Simulation summary

[optB88-vdW//r2SCAN+rVV10] amorphous SiO2 with 4.1 OH per nm², reaction O-H* + HfCp2Cl2 → O-Hf(C5H5)2Cl* + HCl (HfCp2Cl2 = dichlorobis(cyclopentadienyl)hafnium) at a full inhibitor layer of bis(dimethylamino)dimethylsilane (bound by SiMe2(NMe2)2 + H* → SiC4H12N* + C2H7N; 2.1 per nm²), 1.45 nm² cell (remark: not checked against measurements; an unconfirmed saddle; one patch of a glass that a learned potential made; the slab has a lower form): apparent barrier (transition state vs. separated reactants) = 0.67 eV, ΔE‡ (from the adsorbed state) = 1.83 eV, change in transition-state energy on inhibition, inhibited minus uninhibited, most favourable site on each surface = 1.20 eV
[harmonic transition-state theory on r2SCAN+rVV10//rev-vdW-DF2] the reaction MoCp(NO)* → Mo(Cp)* + NO* on Mo(321) (remark: the same calculation in rev-vdW-DF2 missed its lab check on barriers; a lower path, on which other bonds change too, may exist): log10 of the forward rate coefficient in s⁻¹ at 200 °C = 4.2, log10 of the forward rate coefficient in s⁻¹ at 300 °C = 6.0, log10 of the forward rate coefficient in s⁻¹ at 400 °C = 7.2, lg(k_rev/s⁻¹) at 300 °C, site-normalised, unit coverages = 6.4
[transition-state theory on HSE06-D3(BJ)//r2SCAN+rVV10] amorphous Si3N4 with 4.3 NH2 and 4.3 NH per nm², carrying the product of Mo(PhEt)2 → Mo(PhEt)* + PhEt, reaction Mo(PhEt)* + H2 → Mo(H2)* + PhEt (with further changes of bonds, with the co-reactant's H-H bond parted), in-plane cell area 1.16 nm², pressure of the gas 10 Pa (remark: not checked against measurements; its edge-sharing tetrahedra may be unusually reactive; one patch of a glass that a learned potential made; other bonds change too; the precursor's own reaction is doubtful; the slab has a lower form): −kB d ln k_des/d(1/T) of the gaseous product at 250 °C = 0.52 eV, log10 k_des (k_des in s⁻¹) for the gaseous product at 250 °C = 12.4
[one-shot HSE06 on r2SCAN+rVV10 orbitals and geometries] t-Hf0.5Zr0.5O2 (110) slab in vacuum (P42/nmc, 6 cation layers), indices based on a 3.6 × 3.6 × 5.2 Å unit cell, alternating Hf/Zr layers, 1 extra O (peroxo) per 26 Å² on each side (remark: this method missed its lab check; it may have no barrier to the lower form; only metastable; the k-mesh can miss a band edge): ionisation energy I from bulk Ev at the face with higher E_vac = 8.71 eV, bulk-referenced ionization potential on the side with the lower vacuum level = 8.63 eV
[PBEsol on r2SCAN geometries] Cu-Al compound CuAl2 (I4/mcm), zirconium substituting for aluminum (Zr_Al) (remark: not checked against measurements): E_sol(Zr), μ_Zr = E_bulk(Zr), μ_Al = E_bulk(Al) = -0.54 eV
[HSE06-D3(BJ)//r2SCAN+rVV10] (100)-oriented silicon (2×1 surface, 1 NH2 + 1 H on each dimer, all NH2 on one side of the dimer row), etch step (*Si)2(*SiH)Si(NH2) + HF(g) + H2O(g) → (*Si)(*SiH)SiF(NH2) + *SiH + H2O(g) (HF breaking the Si-Si back bond, with H2O as the proton's relay), A_cell = 1.18 nm² (remark: not checked against measurements; a better way to the gas may need less): desorption energy E_des of the volatile product = 0.34 eV
[PBEsol (partly with r2SCAN force constants) + T-matrix and Boltzmann transport] baddeleyite-type HfO2, boron substituting for hafnium (B_Hf), q = -1, B relaxed off-site to a vacancy–interstitial-like geometry, no electron–phonon scattering, defect density 1e20 cm⁻³, isotropic average (remark: the same calculation in r2SCAN missed its lab check on dopants that give free carriers; the defect's scattering is probably a little low; the host's anharmonic force constants fit less well than usual): κL (300 K, boundary MFP 20 nm) = 4.38 W m-1 K-1, κL (300 K, boundary MFP 100 nm) = 6.37 W m-1 K-1, κL (300 K, boundary MFP 1000 nm) = 8.66 W m-1 K-1
[r2SCAN meta-GGA] nickel interstitial in hydrogenated silicon nitride glass (SiN:H), 20 at.% hydrogen, q = +2, average of the lowest-energy sites of the cells (remark: the glass is a bond-switching model; the guest binds to a flaw of the glass in some cells): QTAIM charge of Ni = 1.04 e, net spin moment = 2 μ_B
[RPBE on rev-vdW-DF2 geometries] Li adatom on a free-standing 1H-TaS2 monolayer with a V_S2 column vacancy (top and bottom S of the same column missing) (remark: the same calculation in r2SCAN+rVV10 missed its lab check): ETS − E_free atom for penetration through the sheet = 0.04 eV, ETS for penetration vs. adatom on the pristine sheet = 3.30 eV
[PBEsol ΔSCF on HSE06 geometries] amorphous Al2O3 with an orthorhombic HfO2(100) overlayer, mean line of the regular Hf atoms inside the orthorhombic HfO2 in a stack (remark: one small model of the interface): difference of the Hf 4f binding energy from that of gaseous HfF4 (the solid's counted from the valence band maximum of orthorhombic HfO2, and the gas's from the vacuum level) = -10.54 eV
[RPBE ΔSCF on r2SCAN+rVV10 geometries] Co(0001) (clean surface), As atom (bonded to 3 Co of the surface) of reacted AsH3 (split into As (on Co) and 3 × H (on Co)), surface coverage 1.19 nm⁻² (remark: not checked against measurements; other products may be lower): XPS chemical shift of As 3d5/2 vs. As bonded to 3 H in AsH3(g) (adsorbate-free surface work function added) = -3.89 eV
[r2SCAN meta-GGA] gallium phosphide (GaP), interstitial hydrogen (H_i) diffusion, path: the lowest for long-range travel, charge +1 (remark: not checked against measurements): migration energy = 0.77 eV, migration volume (positive if pressure raises the barrier) = -6.3 Å³, rate of change of the diffusion barrier with equibiaxial tensile strain in the (001) plane, lowest value over orientations = 23 meV/%, rate of change of the diffusion barrier with equibiaxial tensile strain in the (001) plane, highest value over orientations = 72 meV/%, lower limit over orientations of the slope of hopping barrier versus tensile strain, uniaxial loading along [110] = 8 meV/%, maximum strain derivative of the migration barrier over orientations, uniaxial stress along [110] (tensile strain positive) = 63 meV/%